Calculated properties

ThFe2Si2 (Fmmm) | r²SCAN | volume: 16 Å³ per atom
ZnSnBr4 (P-421c) | r²SCAN+rVV10 | volume: 29 Å³ per atom
Cs2PdCl6 (Fm-3m) | r²SCAN+rVV10 | volume: 29 Å³ per atom
NbTcO4 (P2_1) | r²SCAN | volume: 11 Å³ per atom
Rb2GeTe2S (C2/m) | HSEsol | volume: 38 Å³ per atom
ZnCoMnO4 (Imma) | r²SCAN+U | volume: 10 Å³ per atom
CoSn-type PtTl | r²SCAN+rVV10 | volume: 22 Å³ per atom
GaSBr (P6_3) | GGA-PBE | volume: 37 Å³ per atom